| compound | symmetry | method | resistivity ρ at 300 K [μΩ cm] |
|---|---|---|---|
| orthorhombic Ba2Ag3In2 | Cmcm | DFT-r2SCAN | 53.0 |
| Hf2SnC MAX phase | P63/mmc | DFT-r2SCAN | 15.5 |
| rhombohedral Ca2Au6Ge3 | R-3c | DFT-r2SCAN | 84.5 |
| Ti3SnN | Cmcm | DFT-r2SCAN | 51.9 |
| orthorhombic Sc5Pd4Si6 | Immm | DFT-PBEsol | 50.8 |
| Zr2AgCd | P4mm | DFT-r2SCAN | 24.8 |
| Cu5ZnP | P4/mmm | DFT-r2SCAN | 10.2 |
| orthorhombic YRhAl | Pnma | DFT-PBEsol | 42.4 |
| trigonal Hf2NbC3 | P-3m1 | DFT-r2SCAN | 27.0 |
| monoclinic Nd2Er3Te6 | C2/m | DFT-r2SCAN | 41.1 |
| tetragonal ZrNbTc | I4mm | DFT-PBEsol | 9.7 |
| orthorhombic ScGa2 | Cmmm | DFT-r2SCAN | 21.7 |
| trigonal Y3Bi2Te | P-3m1 | DFT-r2SCAN | 28.9 |
| rhombohedral Zr5Al2C3 | R-3m | DFT-PBEsol | 24.8 |
| orthorhombic FeNiAl5 | Cmcm | DFT-r2SCAN | 30.6 |
| orthorhombic Sc3PbS | Pnma | DFT-PBEsol | 171.1 |
| La7Se8 | Fm-3m | DFT-r2SCAN | 41.2 |
| tetragonal NiCu2Zn | P4/mmm | DFT-r2SCAN | 4.0 |
| rhombohedral In3Te2 | R-3m | DFT-r2SCAN | 31.8 |
| ScTi3N4 | Cmmm | DFT-PBEsol | 17.7 |
| tetragonal Nd2MgNi2 | P4/mbm | DFT-r2SCAN | 54.0 |
| Tb3RhGe3 | C2/m | DFT-r2SCAN | 98.3 |
| orthorhombic ZrNb2C3 | Immm | DFT-r2SCAN | 24.8 |
| rhombohedral Tl6IO12 | R-3 | DFT-r2SCAN | 21.2 |